scalar-relativistic MP2 run on P + Pd system (two neutral atoms in free space), lowest electronic state found, relative to the separate atoms (remark: not checked against measurements) finished: interaction energy at a separation of 0.25 Å = 7490.0 eV, interaction energy at a separation of 0.3 Å = 4955.2 eV, interaction energy at a separation of 0.35 Å = 3452.0 eV, interaction energy at a separation of 0.4 Å = 2427.6 eV, interaction energy at a separation of 0.45 Å = 1734.6 eV, interaction energy at a separation of 0.5 Å = 1271.6 eV
scalar-relativistic CCSD(T) run on an isolated pair of neutral Ga and Ir atoms, lowest electronic state found, relative to the separate atoms (remark: not checked against measurements; lacks spin-orbit coupling, which matters here) finished: interaction energy at a separation of 1.6 Å = 8.274 eV, interaction energy at a separation of 1.8 Å = 0.760 eV, interaction energy at a separation of 2 Å = -2.107 eV
scalar-relativistic LDA run on K + Pd system (two neutral atoms in free space), lowest electronic state found, relative to the separate atoms (remark: not checked against measurements) finished: interaction energy at a separation of 0.25 Å = 9148.9 eV, interaction energy at a separation of 0.3 Å = 6097.9 eV, interaction energy at a separation of 0.35 Å = 4152.8 eV, interaction energy at a separation of 0.4 Å = 2892.7 eV, interaction energy at a separation of 0.45 Å = 2083.1 eV, interaction energy at a separation of 0.5 Å = 1538.9 eV
scalar-relativistic Hartree-Fock run on N + Cl system (two neutral atoms in free space), lowest electronic state found, relative to the separate atoms (remark: not checked against measurements) finished: interaction energy at a separation of 0.8 Å = 71.22 eV, interaction energy at a separation of 0.9 Å = 39.25 eV, interaction energy at a separation of 1 Å = 21.00 eV, interaction energy at a separation of 1.1 Å = 10.75 eV, interaction energy at a separation of 1.2 Å = 5.090 eV, interaction energy at a separation of 1.3 Å = 2.011 eV
scalar-relativistic Hartree-Fock run on F + Na system (two neutral atoms in free space), lowest electronic state found, relative to the separate atoms (remark: not checked against measurements) finished: interaction energy at a separation of 0.35 Å = 723.1 eV, interaction energy at a separation of 0.4 Å = 507.3 eV, interaction energy at a separation of 0.45 Å = 362.0 eV, interaction energy at a separation of 0.5 Å = 263.2 eV, interaction energy at a separation of 0.6 Å = 147.3 eV, interaction energy at a separation of 0.7 Å = 89.70 eV
scalar-relativistic r²SCAN run on F + Rh system (two neutral atoms in free space), lowest electronic state found, relative to the separate atoms (remark: not checked against measurements) finished: interaction energy at a separation of 0.2 Å = 7652.7 eV, interaction energy at a separation of 0.25 Å = 4742.4 eV, interaction energy at a separation of 0.3 Å = 3084.5 eV, interaction energy at a separation of 0.35 Å = 2104.9 eV, interaction energy at a separation of 0.4 Å = 1497.8 eV, interaction energy at a separation of 0.45 Å = 1095.3 eV
scalar-relativistic r²SCAN run on Xe + Re system (two neutral atoms in free space), lowest electronic state found, relative to the separate atoms (remark: not checked against measurements) finished: interaction energy at a separation of 0.4 Å = 8620.9 eV, interaction energy at a separation of 0.45 Å = 5977.2 eV, interaction energy at a separation of 0.5 Å = 4291.4 eV, interaction energy at a separation of 0.6 Å = 2374.4 eV, interaction energy at a separation of 0.7 Å = 1370.1 eV, interaction energy at a separation of 0.8 Å = 816.0 eV
scalar-relativistic Hartree-Fock run on an isolated pair of neutral Tc and La atoms, lowest electronic state found, relative to the separate atoms (remark: not checked against measurements) finished: interaction energy at a separation of 0.35 Å = 8996.5 eV, interaction energy at a separation of 0.4 Å = 6211.7 eV, interaction energy at a separation of 0.45 Å = 4480.4 eV, interaction energy at a separation of 0.5 Å = 3317.8 eV, interaction energy at a separation of 0.6 Å = 1879.4 eV, interaction energy at a separation of 0.7 Å = 1087.6 eV
scalar-relativistic r²SCAN run on an isolated pair of neutral Fe and Rh atoms, lowest electronic state found, relative to the separate atoms (remark: not checked against measurements) finished: interaction energy at a separation of 0.25 Å = 11822.9 eV, interaction energy at a separation of 0.3 Å = 7578.3 eV, interaction energy at a separation of 0.35 Å = 5086.0 eV, interaction energy at a separation of 0.4 Å = 3535.1 eV, interaction energy at a separation of 0.45 Å = 2524.6 eV, interaction energy at a separation of 0.5 Å = 1853.2 eV
scalar-relativistic ωB97M-V run on Al + Re system (two neutral atoms in free space), lowest electronic state found, relative to the separate atoms (remark: not checked against measurements) finished: interaction energy at a separation of 0.6 Å = 768.7 eV, interaction energy at a separation of 0.7 Å = 452.9 eV, interaction energy at a separation of 0.8 Å = 281.7 eV
scalar-relativistic r²SCAN run on H + Mn system (two neutral atoms in free space), lowest electronic state found, relative to the separate atoms (remark: not checked against measurements) finished: interaction energy at a separation of 0.25 Å = 392.7 eV, interaction energy at a separation of 0.3 Å = 261.5 eV, interaction energy at a separation of 0.35 Å = 178.3 eV, interaction energy at a separation of 0.4 Å = 124.3 eV, interaction energy at a separation of 0.45 Å = 88.48 eV, interaction energy at a separation of 0.5 Å = 64.24 eV
scalar-relativistic PBE0 run on an isolated pair of neutral K and Nb atoms, lowest electronic state found, relative to the separate atoms (remark: not checked against measurements) finished: interaction energy at a separation of 0.25 Å = 8362.9 eV, interaction energy at a separation of 0.3 Å = 5518.7 eV, interaction energy at a separation of 0.35 Å = 3848.6 eV, interaction energy at a separation of 0.4 Å = 2672.3 eV, interaction energy at a separation of 0.45 Å = 1904.3 eV, interaction energy at a separation of 0.5 Å = 1402.3 eV
scalar-relativistic Hartree-Fock run on P + Kr system (two neutral atoms in free space), lowest electronic state found, relative to the separate atoms (remark: not checked against measurements) finished: interaction energy at a separation of 0.2 Å = 10141.5 eV, interaction energy at a separation of 0.25 Å = 6264.6 eV, interaction energy at a separation of 0.3 Å = 4071.7 eV, interaction energy at a separation of 0.35 Å = 2788.1 eV, interaction energy at a separation of 0.4 Å = 2001.1 eV, interaction energy at a separation of 0.45 Å = 1487.9 eV
scalar-relativistic CCSD(T) run on Be + Ar system (two neutral atoms in free space), lowest electronic state found, relative to the separate atoms (remark: not checked against measurements) finished: interaction energy at a separation of 1.3 Å = 8.723 eV, interaction energy at a separation of 1.4 Å = 6.044 eV, interaction energy at a separation of 1.5 Å = 4.327 eV, interaction energy at a separation of 1.6 Å = 3.214 eV, interaction energy at a separation of 1.8 Å = 1.961 eV, interaction energy at a separation of 2 Å = 1.303 eV
scalar-relativistic Hartree-Fock run on an isolated pair of neutral Lu and Hf atoms, lowest electronic state found, relative to the separate atoms (remark: not checked against measurements; lacks spin-orbit coupling, which matters here) finished: interaction energy at a separation of 1.8 Å = 9.237 eV, interaction energy at a separation of 2 Å = 4.305 eV, interaction energy at a separation of 2.2 Å = 1.843 eV, interaction energy at a separation of 2.4 Å = 0.383 eV
scalar-relativistic Hartree-Fock run on He + B system (two neutral atoms in free space), lowest electronic state found, relative to the separate atoms (remark: not checked against measurements) finished: interaction energy at a separation of 1.2 Å = 2.489 eV, interaction energy at a separation of 1.3 Å = 1.997 eV, interaction energy at a separation of 1.4 Å = 1.604 eV, interaction energy at a separation of 1.5 Å = 1.279 eV, interaction energy at a separation of 1.6 Å = 1.007 eV, interaction energy at a separation of 1.8 Å = 0.603 eV
scalar-relativistic PBE0 run on Cd + Lu system (two neutral atoms in free space), lowest electronic state found, relative to the separate atoms (remark: not checked against measurements) finished: interaction energy at a separation of 0.4 Å = 7655.3 eV, interaction energy at a separation of 0.45 Å = 5289.9 eV, interaction energy at a separation of 0.5 Å = 3719.8 eV, interaction energy at a separation of 0.6 Å = 1990.7 eV, interaction energy at a separation of 0.7 Å = 1135.2 eV, interaction energy at a separation of 0.8 Å = 662.9 eV
scalar-relativistic CCSD(T) run on O + K system (two neutral atoms in free space), lowest electronic state found, relative to the separate atoms (remark: not checked against measurements) finished: interaction energy at a separation of 0.35 Å = 998.5 eV, interaction energy at a separation of 0.4 Å = 727.1 eV, interaction energy at a separation of 0.45 Å = 547.9 eV, interaction energy at a separation of 0.5 Å = 418.4 eV, interaction energy at a separation of 0.6 Å = 237.9 eV, interaction energy at a separation of 0.7 Å = 132.8 eV
scalar-relativistic MP2 run on Ne + Cl system (two neutral atoms in free space), lowest electronic state found, relative to the separate atoms (remark: not checked against measurements) finished: interaction energy at a separation of 0.45 Å = 624.0 eV, interaction energy at a separation of 0.5 Å = 480.2 eV, interaction energy at a separation of 0.6 Å = 271.4 eV, interaction energy at a separation of 0.7 Å = 155.0 eV, interaction energy at a separation of 0.8 Å = 92.07 eV, interaction energy at a separation of 0.9 Å = 57.09 eV
scalar-relativistic MP2 run on Cl + Kr system (two neutral atoms in free space), lowest electronic state found, relative to the separate atoms (remark: not checked against measurements) finished: interaction energy at a separation of 1.5 Å = 18.68 eV, interaction energy at a separation of 1.6 Å = 13.10 eV, interaction energy at a separation of 1.8 Å = 6.425 eV, interaction energy at a separation of 2 Å = 3.053 eV, interaction energy at a separation of 2.2 Å = 1.405 eV, interaction energy at a separation of 2.4 Å = 0.634 eV
scalar-relativistic ωB97M-V run on Sr + La system (two neutral atoms in free space), lowest electronic state found, relative to the separate atoms (remark: not checked against measurements) finished: interaction energy at a separation of 0.8 Å = 617.8 eV, interaction energy at a separation of 0.9 Å = 398.8 eV, interaction energy at a separation of 1 Å = 268.0 eV, interaction energy at a separation of 1.1 Å = 184.2 eV, interaction energy at a separation of 1.2 Å = 127.9 eV, interaction energy at a separation of 1.3 Å = 89.37 eV
scalar-relativistic Hartree-Fock run on C + I system (two neutral atoms in free space), lowest electronic state found, relative to the separate atoms (remark: not checked against measurements; the basis may hold a barely bound electron too tightly) finished: interaction energy at a separation of 0.15 Å = 10415.8 eV
scalar-relativistic MP2 run on an isolated pair of neutral He and F atoms, lowest electronic state found, relative to the separate atoms (remark: not checked against measurements) finished: interaction energy at a separation of 0.05 Å = 3830.4 eV, interaction energy at a separation of 0.07 Å = 2469.3 eV, interaction energy at a separation of 0.1 Å = 1502.0 eV, interaction energy at a separation of 0.125 Å = 1073.8 eV, interaction energy at a separation of 0.15 Å = 799.0 eV, interaction energy at a separation of 0.2 Å = 473.4 eV
scalar-relativistic Hartree-Fock run on an isolated pair of neutral H and Xe atoms, lowest electronic state found, relative to the separate atoms (remark: not checked against measurements) finished: interaction energy at a separation of 1.2 Å = 8.228 eV, interaction energy at a separation of 1.3 Å = 6.034 eV, interaction energy at a separation of 1.4 Å = 4.522 eV, interaction energy at a separation of 1.5 Å = 3.457 eV, interaction energy at a separation of 1.6 Å = 2.685 eV, interaction energy at a separation of 1.8 Å = 1.667 eV
scalar-relativistic r²SCAN run on H + Hg system (two neutral atoms in free space), lowest electronic state found, relative to the separate atoms (remark: not checked against measurements) finished: interaction energy at a separation of 0.3 Å = 538.4 eV, interaction energy at a separation of 0.35 Å = 372.6 eV, interaction energy at a separation of 0.4 Å = 264.4 eV, interaction energy at a separation of 0.45 Å = 190.9 eV, interaction energy at a separation of 0.5 Å = 139.9 eV, interaction energy at a separation of 0.6 Å = 77.89 eV
scalar-relativistic LDA run on an isolated pair of neutral F and V atoms, lowest electronic state found, relative to the separate atoms (remark: not checked against measurements) finished: interaction energy at a separation of 0.125 Å = 10235.9 eV, interaction energy at a separation of 0.15 Å = 7455.1 eV, interaction energy at a separation of 0.2 Å = 4276.0 eV, interaction energy at a separation of 0.25 Å = 2651.3 eV, interaction energy at a separation of 0.3 Å = 1758.5 eV, interaction energy at a separation of 0.35 Å = 1232.7 eV
scalar-relativistic ωB97M-V run on Cu + Sb system (two neutral atoms in free space), lowest electronic state found, relative to the separate atoms (remark: not checked against measurements) finished: interaction energy at a separation of 0.7 Å = 683.0 eV, interaction energy at a separation of 0.8 Å = 419.4 eV, interaction energy at a separation of 0.9 Å = 263.0 eV, interaction energy at a separation of 1 Å = 162.8 eV, interaction energy at a separation of 1.1 Å = 100.7 eV, interaction energy at a separation of 1.2 Å = 62.92 eV
scalar-relativistic PBE0 run on an isolated pair of neutral C and Sr atoms, lowest electronic state found, relative to the separate atoms (remark: not checked against measurements) finished: interaction energy at a separation of 1.5 Å = 2.902 eV, interaction energy at a separation of 1.6 Å = 1.407 eV, interaction energy at a separation of 1.8 Å = -0.284 eV, interaction energy at a separation of 2 Å = -1.478 eV
scalar-relativistic ωB97M-V run on isolated neutral Sr–Sr atom pair, lowest electronic state found, relative to the separate atoms (remark: not checked against measurements) finished: interaction energy at a separation of 3.5 Å = 0.546 eV, interaction energy at a separation of 3.75 Å = 0.234 eV, interaction energy at a separation of 4 Å = 0.057 eV
scalar-relativistic r²SCAN run on Be + W system (two neutral atoms in free space), lowest electronic state found, relative to the separate atoms (remark: not checked against measurements) finished: interaction energy at a separation of 0.45 Å = 649.0 eV, interaction energy at a separation of 0.5 Å = 473.5 eV, interaction energy at a separation of 0.6 Å = 267.0 eV
scalar-relativistic LDA run on an isolated pair of neutral Mg and Hg atoms, lowest electronic state found, relative to the separate atoms (remark: not checked against measurements) finished: interaction energy at a separation of 0.25 Å = 9068.7 eV, interaction energy at a separation of 0.3 Å = 5817.3 eV, interaction energy at a separation of 0.35 Å = 3922.4 eV, interaction energy at a separation of 0.4 Å = 2744.0 eV, interaction energy at a separation of 0.45 Å = 1964.1 eV, interaction energy at a separation of 0.5 Å = 1429.4 eV
scalar-relativistic Hartree-Fock run on Ge + Pt system (two neutral atoms in free space), lowest electronic state found, relative to the separate atoms (remark: not checked against measurements) finished: interaction energy at a separation of 0.8 Å = 511.4 eV, interaction energy at a separation of 0.9 Å = 314.8 eV